formula	symmetry	case	theory	result
AgEuFTe	No. 129	uniaxial strain ∥ [110]: -1.5%	DFT-PBEsol	max. atomic spin moment ms 6.635 μ_B; energy difference ΔE with respect to the unstrained lattice 1.037 meV atom⁻¹; uniaxial stress σ (positive in tension) -0.992 GPa
O	No. 166	pressure: 1.5 GPa	r2SCAN+D3(BJ)+SOC	max. atomic spin moment ms 0.834 μ_B; largest single-atom μ_orb (magnitude) 0.000 μ_B
ErFO	No. 67	-	PBEsol+SOC	max. atomic spin moment ms 2.721 μ_B; largest single-atom μ_orb (magnitude) 3.083 μ_B
F₃Pu	No. 194	-	DFT (r2SCAN)	max. atomic spin moment ms 4.474 μ_B